Simulation summary

HfO2 (polar orthorhombic Pca2₁) doped with Mn on 9.38% of the cation sublattice and charge-balanced by vacancies on 4.69% of O sites (zero stress, one Hf29Mn3O61 special quasirandom structure (SQS)) was studied in r2SCAN+rVV10 (remark: the polar phase is strongly distorted), where its effective coordination number of Mn equals 5.7, its mean bond length of Mn equals 2.179 Å, its effective coordination number of Hf equals 6.5, its mean bond length of Hf equals 2.123 Å, its effective coordination number of O equals 3.4 and its mean bond length of O equals 2.128 Å.